Calculated properties

NaCl-type MgO with 2 Zn substituted for Mg per 16 formula units, one quasi-random cell, stress-free, space group Fmmm by r2SCAN+rVV10 (remark: not checked against measurements) -> CN_eff(Mg) 6, max. Mg displacement from ideal site 0.00 Å, max. O displacement from ideal site 0.03 Å
Hf0.5Zr0.5O2 in the antipolar Pbca structure, dual-substituted on the cation sublattice with 6.25% Mg and 12.5% Nb, zero stress, one Hf13Zr13Nb4Mg2O64 special quasirandom structure (SQS) by r2SCAN+rVV10 -> CN_eff(Mg) 6.5, mean bond length of magnesium atoms 2.166 Å, CN_eff(O) 3.4, mean bond length of oxygen atoms 2.121 Å
Mg-doped orthorhombic Pbcn Hf0.75Zr0.25O2 with 6.25% of cation sites doped and charge-compensating O vacancies on 3.12% of O sites, zero stress, one Hf23Zr7Mg2O62 special quasirandom structure (SQS) by r2SCAN+rVV10 -> CN_eff(Mg) 4.9, mean bond length of magnesium atoms 2.030 Å, CN_eff(Hf) 5.7, mean bond length of hafnium atoms 2.074 Å, CN_eff(Zr) 5.5, mean bond length of zirconium atoms 2.084 Å